Calculated properties

HgMgO2 (P6_3/mmc, No. 194) | PBEsol | static dielectric constant κ: 8.8
LiNbOsPb (F-43m), on the lattice of LiNbOsSn | N12 | static dielectric constant κ: 43.9
CaSnO3 (Pnma) | r2SCAN | static dielectric constant κ: 16.2; vs lab value: static permittivity = 14 (ceramic)
InNa2S3ScSe (Pm, No. 6) | r2SCAN | static dielectric constant κ: 15.3
CdGaInS2Te2 (P1, No. 1) | PBEsol (remark: doubtful) | static dielectric constant κ: 12.1
AlIn2N4Sc (C2/m, No. 12) | r2SCAN | static dielectric constant κ: 41.4
ZnCd2C3N6 (C2/m) | r²SCAN+D3(BJ)-ATM | static dielectric constant κ: 12.8
KLiTe2Zn (P3m1, No. 156) | PBEsol (remark: doubtful) | static dielectric constant κ: 10.3
calcium fluorotitanate (CaTiF6) (Fm-3m, No. 225), under uniaxial strain of +1% in the [110] direction | PBEsol | static dielectric constant κ: 6.5
BeBrCl2Cs (Cc, No. 9), under uniaxial strain of +2.4% in the [100] direction | r2SCAN | static dielectric constant κ: 5.2
Na2RbSe4Ta (I-42m, No. 121) | r²SCAN+D3(BJ)-ATM | static dielectric constant κ: 7.7
GeN4Sc2Zn (I-4, No. 82) | PBEsol | static dielectric constant κ: 12.3